Computed values

Calculations on Sr2HfRuO6 (space group C2/m) (at 10 GPa) with vdW-DF2 yield a density of states within about 0.2 eV of the Fermi energy of 0.321 states/eV per atom, a spin polarization ratio near the Fermi energy of -99.76 % and a highest spin magnetic moment among all atomic sites of 1.401 μ_B.

With HSE06 hybrid DFT, we obtain for tetragonal LaCdIn2Al4 (space group P4/mmm, #123) (ε = +3% along [110], all other strain components zero) a density of states within about 0.2 eV of the Fermi energy of 0.308 states/eV per atom.

Calculations on orthorhombic ReFe2Si3 (space group Cmmm, #65) with DFT-LDA yield a density of states within about 0.2 eV of the Fermi energy of 0.757 states/eV per atom, a spin polarization ratio near the Fermi energy of -31.54 %, an isotropic shear modulus μ (Hill approximation) of 99.90 GPa, a modulus of elasticity (Hill average) of 257.5 GPa, a highest spin magnetic moment among all atomic sites of 1.359 μ_B and a magnetocrystalline anisotropy K per atom (K > 0 for an easy axis) of -0.309 meV/atom.

Calculations on trigonal Sn3SeS3Te2 (space group P3m1, #156) with vdW-DF3-opt2 yield a density of states within about 0.2 eV of the Fermi energy of 0.269 states/eV per atom.

Calculations on orthorhombic Ca2CoZn2 (space group Immm, #71) (fixed Ca2PdZn2 cell) with DFT (PBEsol) yield a density of states within about 0.2 eV of the Fermi energy of 0.799 states/eV per atom, a spin polarization ratio near the Fermi energy of -16.54 % and a highest spin magnetic moment among all atomic sites of 0.408 μ_B.

Calculations on hexagonal HfTiP (space group P-62m, #189) with HSE06 hybrid DFT yield a density of states within about 0.2 eV of the Fermi energy of 0.441 states/eV per atom.

Calculations on TiMo (space group Pmmn) with HISS+SOC yield a density of states within about 0.2 eV of the Fermi energy of 0.638 states/eV per atom.

With PBEsol+SOC, we obtain for cubic NiAgAl2 (space group Fm-3m, #225) a density of states within about 0.2 eV of the Fermi energy of 0.230 states/eV per atom.